Calculated properties

RPBE//r²SCAN+rVV10 gives the etch reaction AgCl(s) + HCOOH(g) → Ag(HCOO)(g) + HCl(g) of bulk crystalline AgCl [Fm-3m] (remark: only r2SCAN+rVV10 has a lab check's verdict) an overall reaction energy per atom removed of 1.66 eV.

HSE06 on r²SCAN geometries predicts that a Zn atom (bonded to 3 O and 1 H; to 4 O without the defect; 1.69 Å from the defect) at interstitial H (charge -1; as H on metal; nearest metals Zn at 1.7 Å, Zn at 1.7 Å, Ga at 2.6 Å, Ga at 3.1 Å and In at 3.3 Å) in amorphous In-Ga-Zn-O (In:Ga:Zn = 1:4:1) (remark: such values missed their lab check; a learned potential made the glass; usually not the lowest form at this charge; the sign means little, as η is near 1) has a quadrupole coupling C_Q of ⁶⁷Zn of 11.2 MHz.

GGA-PBEsol gives the band of the torsion of CH3 bonded to N (mixed with the Hf-N stretch of N bonded to two C and Hf; one mode per cell) at the reacting site after the step N-H* + Hf(NEtMe)4 → N-Hf(NEtMe)3* + HNEtMe on α-cristobalite SiO$_2$(101) surface with 4.9 NH$_2$/nm² (1.6 nm² cell) (remark: such values missed their lab check in r2SCAN+rVV10; one of several forms of this termination; the product may have lower forms) a harmonic wavenumber of 284 cm-1.

DD-PBE0 on HSE06 geometries predicts that Rh replacing Ti in tetragonal strontium titanate (charge 0, spin 1/2, about C1 symmetry, nucleus: Rh with 6 O at 1.93 to 2.01 Å, part of the defect and with the most spin) (remark: some of the distortion may be the host's own) has a net spin on the atom (in its Voronoi cell) of 0.632 electrons.

r²SCAN gives an O atom (bonded to 1 In and 2 Ga; 3.39 Å from the defect) at interstitial H (charge +1; as a hydroxyl; nearest metals Ga at 2.5 Å, Ga at 2.6 Å, Ga at 2.6 Å, Zn at 2.7 Å and In at 2.8 Å) in amorphous In-Ga-Zn-O (In:Ga:Zn = 2:3:1) (remark: not checked against measurements; a learned potential made the glass; without the cell's charged background, about 0.2 eV higher per unit of positive charge; with the core hole its sign may differ) an initial-state O 1s binding-energy shift (relative to its element's mean in the defect-free film) of 0.28 eV and an initial-state O 1s binding-energy shift (relative to the same atom without the defect) of 0.02 eV.

r²SCAN with HSE06 band edges + a hydrogenic model with r²SCAN's band mass gives Ge replacing Al in ordered Ga$_{0.875}$Al$_{0.125}$As [No. 216] (an ordered alloy) (remark: spin-orbit coupling matters here, and is left out; this method missed its lab check) a transition level above valence band (+1/0) of 1.48 eV and a transition level below conduction band (+1/0) of 0.01 eV.

HSE06-D3(BJ)//r²SCAN+rVV10 predicts that the reaction Sb(CH3)3(g) → Sb(CH3)2* + CH3* (dissociative adsorption; Sb(CH3)2 goes to the P atom and CH3 to the In atom) at two top atoms that face each other across a trough (bare In and bare P) on clean InP(110) (1.47 nm² cell) (remark: its k-points omit Γ, so the gap may be too wide) has a theoretical gap of the thin slab with its surface states (before the step) of 2.37 eV, a highest occupied level of the slab (before the step, relative to vacuum) of -5.83 eV, a lowest unoccupied level of the slab (before the step, relative to vacuum) of -3.46 eV, a theoretical gap of the thin slab with its surface states (at the transition state) of 2.08 eV and a theoretical gap of the thin slab with its surface states (with the products adsorbed) of 2.29 eV.

RPBE//rev-vdW-DF2 gives the reaction Ir(C2H4)2(acac)* → Ir(CH3C(O)CC(CH3)O)(C2H4)2* + H* on Ir(111) precovered with 15.5 Zn per nm² (1.61 nm² cell, acac: acetylacetonate) (remark: the barrier may be far too high, as the path may not begin at the reactant's lowest pose; the reactant is unbound in this method, so this means little) an activation barrier from the adsorbed reactant of 2.64 eV.

r²SCAN+rVV10 predicts that the band of the rock of CH3 bonded to N (mixed with the antisymmetric deformation of CH3 bonded to N; the highest in wavenumber of 3 such; 4 modes per cell) at the reacting site after the step Hf(NMe2)4 → Hf(NMe2)3* + NMe2* on bare Ge(100), with buckled dimers (p(2×2)) (1.3 nm² cell) (remark: the product may have lower forms) has a share of the named motion in the band of 69 %.

r²SCAN predicts that a (V_O + 2H) defect near the interface of HfO$_2$ with the Ge(001) substrate (0.4 Å into the amorphous HfO2 from interface 1, the upper (001) face of Ge against HfO2) (remark: one site in one model; a nearby site is lower; a lower state of another sort isn't counted; includes a wider rearrangement of the stack; a lower structure may be missing; a broken-symmetry spin state; the passivant doesn't stay bonded at the defect; not checked against measurements) has a binding energy (positive if bound) relative to 2 free H atoms (charge +2 before and after) of 6.86 eV.

RPBE//r²SCAN+rVV10 predicts that the etch step *AlF2 + *O + HF(g) + HF(g) → *AlF2-F + *O-H + HF(g) (HF splitting its H-F bond over AlF2 and O, with a second HF as the proton's relay) on amorphous Al2O3 with 7.2 F per nm² (at a site with one Al that starts bonded to F at 1.65, F at 1.72, O at 1.79 and O at 1.82 Å, 1.11 nm² cell) (remark: not checked against measurements; one patch of a glass that a learned potential made; one site of one small amorphous model; other bonds change too; the surface is metastable, as it has a lower form) has a reaction energy (from the separated reactants to the separated products, at the best site found) of -1.47 eV.

r²SCAN gives an O atom (bonded to 4 In; 3.75 Å from the defect) at interstitial H (charge -1; as a hydroxyl; nearest metals Zn at 2.6 Å, In at 2.7 Å, In at 3.0 Å, In at 3.1 Å and In at 3.1 Å) in amorphous In-Ga-Zn-O (In:Ga:Zn = 2:1:1) (remark: such values missed their lab check; a learned potential made the glass; metals trap two of the electrons, and in HSE06 such forms are almost never as stable as charge +1; includes a lasting rearrangement of the glass) a quadrupole coupling C_Q of ¹⁷O of 1.23 MHz and a field-gradient asymmetry η of 0.32.

HSE predicts that a Si dangling bond (backed by two O and one Si) with P in place of the Si near the interface of SiO2 on Si(111) (1.4 Å into the amorphous SiO2 from interface 1) (remark: one site in one model) has a net spin moment (charge state 0) of 0.00 μB, a length of the P atom's shortest bond, to O (charge state 0) of 1.639 Å and an intrinsic atomic orbital (IAO) charge of the P atom (charge state 0) of 0.85 e.

harmonic transition-state theory on rev-vdW-DF2 predicts that the reaction AlI3* → AlI2* + I* on Al-terminated θ-CuAl2(001) precovered with 2.2 acac per nm² (1.83 nm² cell, acac: acetylacetonate) (remark: this method missed its lab check on clean surfaces' barriers; the layer has a lower arrangement that the search missed; the surface itself rearranges; the layer rearranges into a higher form than its reference, and a lower one may exist; may be too fast, as any rise to the separated fragments isn't counted) has a log10 of the reaction probability per collision from the gas (300 °C, if the layer doesn't block it) of 0.0.

TASK on r²SCAN geometries predicts that lead-doped InAs (F-43m) with a dopant concentration of 2.8×10²⁰ atoms/cm³ (1.56% of the indium replaced) (periodic array of neutral dopants, at the undoped r2SCAN+rVV10 lattice, no spin-orbit coupling) (remark: not checked against measurements; dopant states pin the Fermi level, so the carrier count is an estimate) has a share of the conduction band edge on Pb of 8.2 % and a spin splitting of the conduction band edge (minority minus majority) of 0.099 eV.

r²SCAN on a learned potential's geometries predicts that an added hydrogen atom in amorphous W$_2$C (mean over cells) (remark: a learned potential made the glass; too high, as those sites weren't relaxed in DFT) has a median energy of its other sites above the most stable of 0.84 eV.

HSE06 on r²SCAN+rVV10 geometries predicts that an α-In$_2$Se$_3$-type AlInSe$_3$ monolayer ordered Se-Al-Se-In-Se upward (relaxed from a polar start, fourfold metal below and sixfold above) (remark: not checked against measurements; another form is lower than the polar one) has a theoretical band gap of 1.82 eV.

GGA-PBEsol gives a single platinum adatom at the B-type step edge, with its triangular microfacet, on silver (111) (remark: the same calculation in r2SCAN+rVV10 missed its lab check on metal adatoms; the adatom is metastable, as it's lower once it enters or rearranges the surface) an adsorption energy at the step's foot, from the free atom (negative if bound) of -5.292 eV.

r²SCAN+rVV10//rev-vdW-DF2 predicts that Mo adatom on Si-terminated Mo$_3$Si(110) at an Si precoverage of 14.8 nm⁻² (1.35 nm² cell) (remark: the same calculation in rev-vdW-DF2 missed its lab check on clean surfaces; the layer has a lower arrangement that the search missed) has a formation energy (against Mo(s)) of 0.47 eV and a change in adsorption energy from the clean surface (positive if weaker) of -0.80 eV.

DD-RSH-CAM gives Bi replacing Al in Al$_7$BN$_8$ [No. 8] (an ordered alloy, on the 4b site with 4 N neighbours at a mean 1.88 Å) (remark: spin-orbit coupling matters here, and is left out) a transition level above valence band (+2/+1) of 2.21 eV, a transition level below conduction band (+2/+1) of 3.68 eV, a transition level above valence band (+1/0) of 2.62 eV and a transition level below conduction band (+1/0) of 3.28 eV.

ωB97M-V/SMD//B3LYP-D4 gives the aqueous cleavage of the Si-O bond of Si(CH3)2(OH)-OSiH3 (a cluster model of a low-k organosilicate) by HF with H3PO4 (3 further explicit waters, etchant at 1 mol/L, its parts already together, an alternative to the lowest path found, associative path) (remark: this method missed its lab check) a Gibbs energy barrier at 25 °C (largest rise from the reactants or any minimum reached first) of 78.5 kJ/mol.

r²SCAN+rVV10 gives Co in an interstitial position in monoclinic arsenic triselenide a distance from the Co atom to its nearest neighbour, Se (charge +1) of 2.50 Å, a distance from the Co atom to its nearest neighbour, Se (charge 0) of 2.29 Å, a distance from the Co atom to its nearest neighbour, As (charge -1) of 2.25 Å and a distance from the Co atom to its nearest neighbour, As (charge -2) of 2.31 Å.

one-shot HSE06 on r²SCAN+rVV10 orbitals and geometries predicts that a substrate-free ZrO$_2$ film with a thickness of 8 cation layers, cut parallel to the (101) plane of the polar Pca21 crystal (polar axis c, with 2 H2O taken up on each face and 1 × (H⁺ taken off on the positive face and H⁺ added on the negative face) per 37 Å² cell) (remark: not checked against measurements; the bare film is only metastable) has an energy change from the bare film (per cell, taking up H2O, negative if favorable) of -7.172 eV.

ωB97X-D3(BJ) gives the transition state of the gas-phase protolysis MoCp2Cl2 + HI → MoCpCl2I + CpH (singlet path, step 1 of 2) a Mo-C distance (bond that the reaction breaks) of 2.20 Å, a Mo-C Mayer bond order (bond that the reaction breaks) of 2.73, a H-I distance (bond that the reaction breaks) of 2.36 Å, a H-I Mayer bond order (bond that the reaction breaks) of 0.36, a Mo-I distance (bond that the reaction forms) of 4.16 Å and a Mo-I Mayer bond order (bond that the reaction forms) of 0.06.

rev-vdW-DF2 with spin-orbit coupling predicts that a 4-layer stack of GaS in AbbA CaaC AbbA BccB stacking (sites lettered from the bottom, anions in capitals) (remark: not checked against measurements) has a valence band maximum relative to the vacuum above (at 0.07 of the way from Γ to K) of -5.936 eV, a share of the valence band maximum on layer 1 from the bottom of 13 %, a share of the valence band maximum on layer 2 from the bottom of 35 %, a share of the valence band maximum on layer 3 from the bottom of 37 %, a share of the valence band maximum on layer 4 from the bottom of 15 % and a conduction band minimum relative to the vacuum above (at Γ) of -4.187 eV.

PBE0-D3(BJ)/SMD//B3LYP-D4 predicts that oxalic acid cleavage of the Ge-O bond in Ge(OH)$_3$-OGe(OH)$_3$, a cluster model of GeO$_2$, in aqueous solution (3 further explicit waters, etchant at 1 mol/L, associative path) (remark: this method missed its lab check) has a Gibbs energy of the fourth transition state relative to the separated reactants (H transfer, 25 °C) of 19.2 kJ/mol, a Gibbs energy of the fourth intermediate relative to the separated reactants (adduct, 25 °C) of 15.5 kJ/mol, a Gibbs energy of the fifth transition state relative to the separated reactants (2 H transfers, 25 °C) of 26.6 kJ/mol, a Gibbs energy of the fifth intermediate relative to the separated reactants (adduct, 25 °C) of 21.5 kJ/mol and a Gibbs energy of the product complex relative to the separated reactants (25 °C) of 8.1 kJ/mol.

PBEsol on r²SCAN+rVV10 geometries gives the anatase polymorph of TiO$_2$ with 1 Bi and 1 Ta incorporated substitutionally at Ti sites for every 16 formula units (lowest arrangement found, stress-free, space group P1, the ideal anatase cell's axes a ≤ b) (remark: this method missed its lab check) an optical permittivity along a of 6.60, an optical permittivity along b of 6.71 and an optical permittivity along c of 6.08.

LC-ωPBE-D3(BJ)/SMD//B3LYP-D4 gives the AlCl2(H2O)-NHAl(OH)2(H2O) + H2O2(aq) Al-N bond-cleavage step without O-O scission, on a cluster model of AlN (explicit solvation by 3 further H2O, 1 mol dm⁻³ etchant, mechanism in which the metal first coordinates the new ligand) (remark: this method missed its lab check; the metal has fewer neighbors than in many solids, so may react far more easily than its film; the metal may hold too few waters; ωB97M-V's barriers on metals are below measured ones; forms with a further bridge, which can be much lower, were left out) a Gibbs energy barrier at 25 °C (largest rise from the reactants or any minimum reached first) of 84.8 kJ/mol and a log10 of the Eyring rate per bond in s⁻¹ (25 °C, 1 mol/L of etchant) of -2.1.

r²SCAN+rVV10 predicts that polar orthorhombic (Pca21) HfO2 with Lu on 6.25% of the cation sites and compensating vacancies on 1.56% of the O sites ((111) film at -2% biaxial strain, one quasi-random Hf30Lu2O63 cell) has a mean Bader charge of Lu of 2.20 e, a mean Bader charge of Hf of 2.72 e and a mean Bader charge of O of -1.37 e.

harmonic transition-state theory on RPBE//rev-vdW-DF2 predicts that SiH$_3$CH$_3$* → CH$_3$* + SiH$_3$* on C54-TiSi$_2$(111) (Si-terminated) with 5.9 I/nm² preadsorbed (1.36 nm² cell) (remark: the surface itself rearranges; the layer has a lower arrangement that the search missed; DFT didn't follow the whole path) has a log10 of the backward rate constant in s⁻¹ (300 °C, per site at unit coverages) of -1.3.

r²SCAN predicts that an In atom (bonded to 6 O at 2.14 to 2.53 Å) in amorphous InZnO_x (In/Zn = 1/1) (defect-free, quenched sample 7) (remark: such values missed their lab check, which had only other elements; a learned potential made the glass) has a quadrupole coupling C_Q of ¹¹⁵In of 228 MHz and a field-gradient asymmetry η of 0.22.

LAK on r²SCAN geometries gives an O atom (bonded to 1 In and 2 Ga; 3.83 Å from the defect) at interstitial H (charge +1; as a hydroxyl; nearest metals Ga at 2.4 Å, Ga at 2.5 Å, In at 3.0 Å, Ga at 3.2 Å and Ga at 3.3 Å) in amorphous In-Ga oxide (In:Ga = 1:2) (remark: such values missed their lab check; a learned potential made the glass; includes a lasting rearrangement of the glass) a quadrupole coupling C_Q of ¹⁷O of 4.95 MHz.